Computed values

Calculations on the R3m phase of InGaZnO4 with hafnium impurities occupying 4% of the gallium lattice sites (4.9×10²⁰ per cm³) (crystalline, separate Ga and Zn layers, periodic dopants (q = 0), undoped r2SCAN cell, w/o SOC) with TASK on r2SCAN geometries (remark: not checked against measurements) yield a number of free electrons per dopant of 1.
Calculations on SnO2 (P42/mnm) with Cl on 1.04% of the O sites (5.7×10²⁰ cm⁻³) (periodic array of neutral dopants, at the undoped r2SCAN lattice, site symmetry mm2, no spin-orbit coupling) with r²SCAN (remark: not checked against measurements; another form is close in energy, and other methods may prefer it) yield a number of free electrons per dopant of 1.
With LAK on r2SCAN geometries, we obtain for β-Ga2O3 (C2/m) with 5.56% Cl occupancy of the O sublattice (N_Cl = 3.2×10²¹ cm⁻³) (periodic array of neutral dopants, site beside 3 Ga (1 of them tetrahedral), at the undoped r2SCAN lattice, no spin-orbit coupling) (remark: not checked against measurements) a number of free electrons per dopant of 1.
With TASK on r2SCAN geometries, we obtain for Si3Ge (P-4m2) doped with tellurium to 7.5×10²⁰ cm⁻³ (2.08% of the silicon sites) (ordered alloy, periodic array of neutral dopants, site beside 2 Si and 2 Ge, at the undoped r2SCAN lattice, site symmetry mm2, no spin-orbit coupling) (remark: not checked against measurements; another form is close in energy, and other methods may prefer it) a number of free electrons per dopant of 2.
Calculations on InGaZnO4 (R3m) with Ta on 6.25% of the Ga sites (7.7×10²⁰ cm⁻³) (crystal with Ga and Zn in separate layers, periodic array of neutral dopants, at the undoped r2SCAN lattice, no spin-orbit coupling) with LAK on r2SCAN geometries (remark: not checked against measurements) yield a number of free electrons per dopant of 2.
With LAK on r2SCAN+rVV10 geometries, we obtain for 2H-WS2 (P63/mmc) with Cl on 6.25% of the S sites (2.3×10²¹ cm⁻³) (bulk layered crystal, periodic array of neutral dopants, at the undoped r2SCAN+rVV10 lattice, no spin-orbit coupling) (remark: not checked against measurements; one dopant per cell can't show mixed charge states; dopant states pin the Fermi level, so the carrier count is an estimate) a number of free electrons per dopant of 0.81.
Calculations on SiGe (F-43m) with P on 3.12% of the Si sites (7.3×10²⁰ cm⁻³) (ordered alloy, periodic array of neutral dopants, at the undoped r2SCAN lattice, no spin-orbit coupling) with TASK on r2SCAN geometries (remark: not checked against measurements) yield a number of free electrons per dopant of 1.
Calculations on InP (F-43m) with Si on 1.56% of the In sites (3.1×10²⁰ cm⁻³) (periodic array of neutral dopants, at the undoped r2SCAN+rVV10 lattice, no spin-orbit coupling) with r²SCAN (remark: not checked against measurements) yield a number of free electrons per dopant of 1.
Calculations on R3m InGaZnO4 with 11.1% of the Ga atoms replaced by Hf (1.4×10²¹ cm⁻³) (crystalline, separate Ga and Zn layers, periodic dopants (q = 0), undoped r2SCAN cell, w/o SOC) with r²SCAN (remark: not checked against measurements) yield a number of free electrons per dopant of 1.
Calculations on Bi-substituted SiGe (F-43m, 3.12% Bi occupancy on the Si site, 7.3×10²⁰ cm⁻³) (ordered alloy, periodic dopants in charge state q = 0, undoped lattice parameters from r2SCAN, w/o SOC) with HSE06 on r2SCAN geometries (remark: not checked against measurements) yield a number of free electrons per dopant of 1 and a calculated band gap of the undoped host of 1.091 eV.
Calculations on P-substituted SiGe (F-43m, 3.12% P occupancy on the Ge site, 7.3×10²⁰ cm⁻³) (ordered alloy, periodic dopants in charge state q = 0, undoped lattice parameters from r2SCAN, w/o SOC) with LAK on r2SCAN geometries (remark: not checked against measurements) yield a number of free electrons per dopant of 1.
Calculations on cubic SiC (3C, F-43m) with 3.12% of the carbon atoms replaced by antimony (1.5×10²¹ cm⁻³) (neutral dopants in a periodic supercell, undoped r2SCAN lattice parameters, without SOC) with r²SCAN (remark: not checked against measurements) yield a number of free electrons per dopant of 1.
Calculations on ZnO (hexagonal, P63mc) with 6.25% B occupancy on the Zn site (2.6×10²¹ cm⁻³) (periodic neutral impurities, r2SCAN lattice of the undoped host, spin-orbit coupling neglected) with HSE06 on r2SCAN geometries (remark: not checked against measurements) yield a number of free electrons per dopant of 1 and a calculated band gap of the undoped host of 2.514 eV.
Calculations on P-substituted SiGe (F-43m, 1.56% P occupancy on the Si site, 3.7×10²⁰ cm⁻³) (ordered alloy, periodic dopants in charge state q = 0, undoped lattice parameters from r2SCAN, w/o SOC) with LAK on r2SCAN geometries (remark: not checked against measurements) yield a number of free electrons per dopant of 1.
With r²SCAN, we obtain for heavily antimony-doped 3C-SiC (F-43m) with 1.56% silicon-site substitution (7.6×10²⁰ cm⁻³) (neutral dopants in a periodic supercell, undoped r2SCAN lattice parameters, without SOC) (remark: not checked against measurements) a number of free electrons per dopant of 1.
Calculations on the R3m phase of InGaZnO4 with germanium impurities occupying 6.25% of the gallium lattice sites (7.7×10²⁰ per cm³) (crystalline, separate Ga and Zn layers, periodic dopants (q = 0), undoped r2SCAN cell, w/o SOC) with r²SCAN (remark: not checked against measurements) yield a number of free electrons per dopant of 1.